First-principles data

CsVSe3 (C2221), (110) surface, 19.4 Å film / hybrid DFT (HSE06) / E_vac − EF: 4.0 eV
(0001)-oriented Sr₂PtSn₆ surface (P3̄m1), d_slab = 18.0 Å / r²SCAN+SOC (remark: doubtful: the cells may differ in a second way, such as a distortion that only some of them made, so their differences needn't come from the stated change) / E_vac − EF: 4.5 eV
(110)-oriented Rh₂CoSe₆ surface (C2/m), d_slab = 3.6 Å / DFT (r2SCAN) / E_vac − EF: 4.9 eV
PtGe₂, thin (110)-oriented layer, ~11 Å thick / rev-vdW-DF2 / E_vac − EF: 4.9 eV
PdSnSe₃, Bi_Se defect (next to 3 Pd) in a sheet, 1 out of 12 / DFT (r2SCAN) (remark: doubtful) / E_vac − EF: 5.5 eV
(010)-oriented La₂PtPd₂ surface (Immm), d_slab = 13.3 Å / HSEsol / E_vac − EF: 3.4 eV
(101̄0)-oriented TaCo surface (P6₃/mmc), d_slab = 12.9 Å / hybrid DFT (HSE06) / E_vac − EF: 4.5 eV
(010)-oriented Au₇Ag₅ surface (C2/m), d_slab = 13.0 Å / DFT (PBEsol) / E_vac − EF: 4.8 eV